Calculations on one Au atom on free-standing graphene with a six-atom hole (one ring) whose 6 rim atoms each carry one H (where it lands) with r²SCAN+rVV10 yield a QB(Au) of -0.09 e, a Hirshfeld magnetic moment of Au of 0.44 Bohr magnetons, a net magnetic moment (spin) of 1 Bohr magnetons and a d_min(Au–C) of 2.14 Å.
Calculations on one Au atom adsorbed on 6% biaxially tensile-strained free-standing monolayer h-BN with a single B vacancy (where it lands) with r²SCAN+rVV10 yield a QB(Au) of 0.74 e, a Hirshfeld magnetic moment of Au of 0.78 Bohr magnetons, a net magnetic moment (spin) of 2 Bohr magnetons and a d_min(Au–N) of 2.02 Å.
With r2SCAN meta-GGA, we obtain for interstitial gold diffusion in cubic hafnium nitride (Fm-3m, #225) a QB(Au, TS) from Bader charge analysis of -0.17 e, a transition-state gold magnetic moment of 0.0 Bohr magnetons, a relaxation volume at the saddle point of 30.6 Å^3, a nearest gold-nitrogen distance at the transition state of 2.06 Å and a nearest gold-hafnium distance at the transition state of 2.35 Å.
With r2SCAN meta-GGA, we obtain for Au migration by the vacancy mechanism in NiSi (Pnma) (on Si's site, paired with a vacancy of Si, axes b < a < c) a QB(Au, TS) from Bader charge analysis of -0.61 e, a transition-state gold magnetic moment of 0.0 Bohr magnetons, a relaxation volume at the saddle point of 4.4 Å^3, a nearest gold-silicon distance at the transition state of 2.43 Å and a nearest gold-nickel distance at the transition state of 2.50 Å.